PET-OMat-S (machine-learned potential) predicts that Al4Ba(100) surface (No. 139) (6.8 Å thin film) has a surface energy σ of 0.7 J/m^2.
PET-MAD-S 1.6 (machine-learned potential) predicts that the (010) surface of HfZr2CN2 (Imm2) (6.9 Å film) has a surface energy σ of 1.7 J/m^2.
PET-OMAD-S+D3(BJ) (machine-learned potential) predicts that AlInN4Sc2(11-20) surface (No. 156) (5.2 Å thin film) has a surface energy σ of 2.0 J/m^2.
DFT (PBEsol) predicts that N2TaW(11-20) surface (No. 187) (8.7 Å thin film) has a surface energy σ of 2.4 J/m^2.